Ag2CuSnSe4 (I-4), (100) surface, 5.9 Å film; r2SCAN+D3(BJ) (remark: doubtful: it includes the strain energy of another functional's geometry); surface formation energy: 0.6 J/m²
Cs2RhF4Cl2 (No. 139), (100) surface plane, 6.9 Å thick; r2SCAN meta-GGA; surface formation energy: 0.2 J/m²
ordered NaCl0.8Br0.2 (No. 12), (110) surface plane, 7.6 Å thick; DFT-LDA (remark: doubtful: it includes the strain energy of another functional's geometry); surface formation energy: 0.4 J/m²
Mn3Ni (I4/mmm), (100) surface, 5.2 Å film; MEAM (force field); surface formation energy: 1.7 J/m²